Simulation summary

Crystal & Space group & Case & experiment & Method & Remark & Result \\
\hline
SrLa2Te2F4 & I4/mmm & - & - & r2SCAN+D3(BJ) & - & wavenumber of the lowest-lying optical phonon at the Brillouin zone centre (negative if imaginary) 63.37 cm-1 \\
Al$_{2}$As$_{2}$GaP & #119 & [001] axis strained uniaxially by +1% & - & r2SCAN & - & a-axis lattice constant 3.955 Å; c lattice constant 16.94 Å; calculated density 3.816 g cm⁻³; average distance from each atom to its closest neighbor 2.421 Å; smallest first-neighbour distance of phosphorus 2.395 Å; d$_{max}$ from P to its first coordination shell 2.395 Å \\
SnGeSi4 & Imm2 & at 1 GPa & - & r2SCAN & - & a-axis lattice constant 3.980 Å; b-axis length 3.986 Å; c lattice constant 16.96 Å; calculated density 3.747 g cm⁻³; average distance from each atom to its closest neighbor 2.415 Å; smallest first-neighbour distance of silicon 2.376 Å \\
BaCa$_{2}$F$_{6}$ & #71 & - & - & HSE06 & - & calculated minimum direct band gap 9.000 eV \\
Li2InGaTe4 & I-4 & - & - & DD-r2SCANH & - & calculated minimum direct band gap 2.825 eV \\
GdNbO$_{4}$ & #141 & - & - & PBEsol+SOC & - & net spin moment 1.16 μB per atom \\
L12 GeMn$_{3}$ & #221 & [001] axis strained uniaxially by -2.4% & - & r2SCAN & - & wavenumber of the lowest-lying optical phonon at the Brillouin zone centre (negative if imaginary) 179.2 cm-1 \\
CCaP$_{2}$ & #166 & - & - & LDA & - & single-crystal elastic constant C44 -2.72 GPa \\
NiPd$_{4}$ & #71 & keeping the Rh$_{4}$Ni lattice & - & mBEEF & - & density of states N(E) averaged over approximately E$_{F}$ ± 0.2 eV 0.950 states/eV per atom; spin polarization near E$_{F}$ -52.31 %; largest single-site spin moment (m$_{max}$) 1.158 Bohr magnetons \\
C$_{2}$CuV$_{4}$Zn & #187 & - & - & PET-MAD-S 1.6 (machine-learned potential) & - & wavenumber of the lowest-lying optical phonon at the Brillouin zone centre (negative if imaginary) 72.90 cm-1 \\
AuCuPtZn & #47 & - & - & LDA & - & calculated E$_{gap}$ 0.00 eV \\
AuGaMg$_{4}$ & #97 & - & - & r2SCAN & - & mean atomic volume 20.0 Å3/atom \\
Mg2AlSi & Amm2 & - & - & LDA & - & density of states N(E) averaged over approximately E$_{F}$ ± 0.2 eV 0.269 states/eV per atom; average Fermi velocity 7.809 10⁵ m/s \\
Al$_{2}$BaO$_{4}$ & #40 & - & - & r2SCAN+D4 & - & static relative permittivity 9.5 \\
CrRh$_{3}$ & #194 & - & - & r2SCAN & - & net spin moment 0.38 μB per atom \\
AgAuSe$_{2}$ & #12 & - & - & r2SCAN & - & density of states N(E) averaged over approximately E$_{F}$ ± 0.2 eV 0.131 states/eV per atom \\
AgNiTe & #216 & - & - & r2SCAN & - & formation enthalpy -0.02 eV per atom \\
F$_{6}$FeMg & #148 & +2.4% equibiaxial strain in (0001) & - & OFR2 & - & net spin moment 0.50 μB per atom \\
HfNi$_{4}$Si$_{4}$Ta & #65 & - & - & HSE06 & - & v$_{L}$ (polycrystal) 5.906 km s⁻¹; transverse acoustic velocity v$_{T}$ in polycrystalline form 3.054 km s⁻¹; Debye temperature Θ$_{D}$ from the average sound velocity 433.3 K \\
ordered Zr$_{0.75}$Ti$_{0.25}$Se$_{0.5}$Te$_{1.5}$ & #10 & +2% equibiaxial strain in (001) & - & rVV10 & - & calculated E$_{gap}$ 0.00 eV \\
ordered NbSe$_{1.75}$S$_{0.25}$ & #156 & - & - & rev-vdW-DF2 & doubtful: it includes the strain energy of another functional's geometry & E$_{mix}$ (ref. NbSe$_{2}$ and NbS$_{2}$, both P-3m1) 0.634 meV per atom \\
Cl$_{4}$I$_{2}$Rb$_{2}$Te & #87 & - & - & r2SCAN-L & - & hole effective mass (harmonic mean over directions) 1.396 mₑ \\
GaSbTi$_{6}$ & #200 & - & - & PBEsol & - & wavenumber of the lowest-lying optical phonon at the Brillouin zone centre (negative if imaginary) 114.2 cm-1 \\
chalcopyrite As$_{2}$GeZn & #122 & at 2 GPa & As2GeZn (chalcopyrite, I-42d) at ambient pressure: a = 5.67 Å (X-ray diffraction), density 5.32 g/cm³ & r2SCAN & - & a-axis lattice constant 5.622 Å; c lattice constant 11.10 Å; calculated density 5.449 g cm⁻³; average distance from each atom to its closest neighbor 2.423 Å \\